{"formula": "CdSnSe2", "sg": "#99", "xc": "r2SCAN", "remark": "doubtful: it includes the strain energy of another functional's geometry", "enthalpy of formation [eV/atom]": -0.3}
{"formula": "Cr2F3Cl3", "case": "sheet, +0.8% uniaxial strain in its plane, at right angles to a shortest lattice vector", "xc": "PBE", "largest on-site spin moment [Bohr magnetons]": 3.043}